Simulation summary

r2SCAN ΔSCF gives Nb_Zr in m-zirconium oxide (charge +1, atom: Zr with 7 O at 2.05 to 2.24 Å, 3.9 Å from the defect) (remark: such values missed their lab check, which had only other elements) a Zr 3d binding energy shift with respect to the pristine bulk of 0.26 eV, a Zr 3d BE shift due to initial-state effects, relative to the perfect lattice of 0.27 eV and a final-state contribution to the Zr 3d core-level shift relative to the perfect crystal of -0.01 eV.